First-principles data

oxygen vacancy near the interface of silicon (001) with HfSiO4, lower Si(001)/HfSiO4 interface (no. 2), 0.7 Å into the amorphous HfSiO4, site bonded to 2 Hf + 1 Si
functional: r2SCAN
remark: one site in one model; one charge is only metastable; not converged with the cell's size; a lower structure may be missing; the same calculation in HSE06 missed its lab check
(+2/+1) charge transition level above the Si VBM: -0.15 eV
(+2/0) charge transition level above the Si VBM: -0.27 eV